First-principles data

With rev-vdW-DF2, we obtain for adsorbed AlCl on the Al/Ir-terminated (110) surface of IrAl (slab cell with a surface area of 1.02 nm²) a WF at 7.8 per nm² of 5.14 eV, a mean Bader charge per adsorbate at 7.8 per nm² of 1.04 e and a WF at 8.8 per nm² of 4.92 eV.

Calculations on NH3 adlayer on the Ir(111) surface (slab cell with a surface area of 1.03 nm²) with rev-vdW-DF2 yield a WF at 1.0 per nm² of 4.73 eV, a mean Bader charge per adsorbate at 1.0 per nm² of 0.22 e, a WF at 1.9 per nm² of 3.92 eV, a mean Bader charge per adsorbate at 1.9 per nm² of 0.19 e, a WF at 2.9 per nm² of 3.31 eV and a mean Bader charge per adsorbate at 2.9 per nm² of 0.17 e.